Calculated properties

Compound & Symmetry & Case & Functional & Workfunction [eV] \\
\hline
In₃Hf₂Mg & Cmmm & (100) face, 8.3 Å film & DFT-PBEsol & 4.13 \\